With DFT (r2SCAN), we obtain for Ba8Pt3Au2 (C2/m, No. 12) a gold electric field gradient (Vzz) of 1.57 ×10²¹ V/m², an EFG asymmetry parameter η at the Au site of 0.76, an absolute value of eQV_zz/h at the gold nucleus of 20.7 MHz and a highest nuclear quadrupole resonance frequency of gold of 11.3 MHz.

With DFT (r2SCAN), we obtain for Rh6PtZn (C2/m, No. 12) a platinum electric field gradient (Vzz) of -4.38 ×10²¹ V/m² and an EFG asymmetry parameter η at the Pt site of 0.32.

Calculations on Sr2AuPaS5 (Cmc2_1, No. 36) with r2SCAN+rVV10 yield a gold electric field gradient (Vzz) of 35.8 ×10²¹ V/m², an EFG asymmetry parameter η at the Au site of 0.59, an absolute value of eQV_zz/h at the gold nucleus of 473 MHz and a highest nuclear quadrupole resonance frequency of gold of 250 MHz.

With DFT (r2SCAN), we obtain for Zr2RhIr (Cmcm, No. 63) an iridium electric field gradient (Vzz) of 19.6 ×10²¹ V/m², an EFG asymmetry parameter η at the Ir site of 0.53, an absolute value of eQV_zz/h at the iridium nucleus of 386 MHz and a highest nuclear quadrupole resonance frequency of iridium of 202 MHz.

Calculations on HfNi2Ir (P4/mmm, No. 123) with DFT (r2SCAN) yield a hafnium electric field gradient (Vzz) of 8.72 ×10²¹ V/m², an absolute value of eQV_zz/h at the hafnium nucleus of 711 MHz and a highest nuclear quadrupole resonance frequency of hafnium of 152 MHz.

Calculations on Pd6Au2BP (R-3, No. 148) with DFT (r2SCAN) yield a gold electric field gradient (Vzz) of -5.80 ×10²¹ V/m², an EFG asymmetry parameter η at the Au site of 0.00, an absolute value of eQV_zz/h at the gold nucleus of 76.8 MHz and a highest nuclear quadrupole resonance frequency of gold of 38.4 MHz.

Calculations on AuInSb2 (P2/m, No. 10) with r2SCAN+rVV10 yield a gold electric field gradient (Vzz) of 24.2 ×10²¹ V/m², an EFG asymmetry parameter η at the Au site of 0.44, an absolute value of eQV_zz/h at the gold nucleus of 320 MHz and a highest nuclear quadrupole resonance frequency of gold of 165 MHz.

Calculations on Sr3CuAu (C2/m) with DFT (r2SCAN) yield a gold electric field gradient (Vzz) of -13.3 ×10²¹ V/m² and an EFG asymmetry parameter η at the Au site of 0.33.

With DFT (r2SCAN), we obtain for RuPt2 (Immm, No. 71) a ruthenium electric field gradient (Vzz) of -0.48 ×10²¹ V/m², an EFG asymmetry parameter η at the Ru site of 0.86, an absolute value of eQV_zz/h at the ruthenium nucleus of 5.39 MHz, a highest nuclear quadrupole resonance frequency of ruthenium of 1.46 MHz, a platinum electric field gradient (Vzz) of -1.95 ×10²¹ V/m² and an EFG asymmetry parameter η at the Pt site of 0.03.

With DFT (r2SCAN), we obtain for Ba2HgWO6 (C2/m) a mercury electric field gradient (Vzz) of 3.22 ×10²¹ V/m² and an EFG asymmetry parameter η at the Hg site of 0.36.

With DFT (r2SCAN), we obtain for Co5PtAl6 (Cmmm, No. 65) a platinum electric field gradient (Vzz) of -2.01 ×10²¹ V/m² and an EFG asymmetry parameter η at the Pt site of 0.85.

Calculations on Sc4OsCl4 (C2/c, No. 15) with DFT (r2SCAN) yield an osmium electric field gradient (Vzz) of 14.1 ×10²¹ V/m², an EFG asymmetry parameter η at the Os site of 0.03, an absolute value of eQV_zz/h at the osmium nucleus of 292 MHz and a highest nuclear quadrupole resonance frequency of osmium of 146 MHz.

With DFT (r2SCAN), we obtain for CuAuO2 (P63/mmc) a gold electric field gradient (Vzz) of -23.7 ×10²¹ V/m² and an EFG asymmetry parameter η at the Au site of 0.00.

Calculations on Cs2HgCl4 (Pnma) with r2SCAN+rVV10 yield a mercury electric field gradient (Vzz) of -8.59 ×10²¹ V/m², an EFG asymmetry parameter η at the Hg site of 0.83, an absolute value of eQV_zz/h at the mercury nucleus of 80.4 MHz and a highest nuclear quadrupole resonance frequency of mercury of 44.6 MHz.

With DFT (r2SCAN), we obtain for La2IrPd3Sn4 (P-4m2, No. 115) an iridium electric field gradient (Vzz) of -9.61 ×10²¹ V/m² and an EFG asymmetry parameter η at the Ir site of 0.00.

Calculations on Pd5Au2Zn (I4/mmm, No. 139) with DFT (r2SCAN) yield a gold electric field gradient (Vzz) of 8.89 ×10²¹ V/m², an EFG asymmetry parameter η at the Au site of 0.43, an absolute value of eQV_zz/h at the gold nucleus of 118 MHz and a highest nuclear quadrupole resonance frequency of gold of 60.6 MHz.

With DFT (r2SCAN), we obtain for Sc3Mg3PdPt2 (P-62m) a platinum electric field gradient (Vzz) of 12.0 ×10²¹ V/m² and an EFG asymmetry parameter η at the Pt site of 0.00.

With DFT (r2SCAN), we obtain for NbPd2Pt (Pmmn, No. 59) a palladium electric field gradient (Vzz) of 0.30 ×10²¹ V/m² and an EFG asymmetry parameter η at the Pd site of 0.93.

Calculations on AuIn5 (C2/m, No. 12) with DFT (r2SCAN) yield a gold electric field gradient (Vzz) of -6.51 ×10²¹ V/m², an EFG asymmetry parameter η at the Au site of 0.33, an absolute value of eQV_zz/h at the gold nucleus of 86.0 MHz and a highest nuclear quadrupole resonance frequency of gold of 43.8 MHz.

With DFT (r2SCAN), we obtain for AuInGeS3 (Cmcm, No. 63) a gold electric field gradient (Vzz) of -43.0 ×10²¹ V/m², an EFG asymmetry parameter η at the Au site of 0.11, an absolute value of eQV_zz/h at the gold nucleus of 569 MHz and a highest nuclear quadrupole resonance frequency of gold of 285 MHz.

With DFT (r2SCAN), we obtain for Rh6PtAl (C2/m, No. 12) a platinum electric field gradient (Vzz) of -4.31 ×10²¹ V/m² and an EFG asymmetry parameter η at the Pt site of 0.17.

With DFT (r2SCAN), we obtain for NiCo3Cr8S16 (Pmm2) a nickel electric field gradient (Vzz) of 6.52 ×10²¹ V/m², an EFG asymmetry parameter η at the Ni site of 0.30, an absolute value of eQV_zz/h at the nickel nucleus of 25.5 MHz and a highest nuclear quadrupole resonance frequency of nickel of 13.0 MHz.

With r2SCAN+rVV10, we obtain for K3AuI2 (Immm, No. 71) a gold electric field gradient (Vzz) of 1.31 ×10²¹ V/m², an EFG asymmetry parameter η at the Au site of 0.05, an absolute value of eQV_zz/h at the gold nucleus of 17.3 MHz and a highest nuclear quadrupole resonance frequency of gold of 8.66 MHz.

With DFT (r2SCAN), we obtain for Mg8Pt2Ge (Immm, No. 71) a platinum electric field gradient (Vzz) of -7.94 ×10²¹ V/m² and an EFG asymmetry parameter η at the Pt site of 0.30.